Computed values

ordered Sn$_{0.2}$Si$_{0.8}$C (R3m), under 6 GPa by GFN1-xTB (tight binding) => volume 11.3 Å³/atom
Hf$_{2}$ZrGeO$_{8}$ (Amm2) by DFT (PBE) => energy of formation -2.89 eV/atom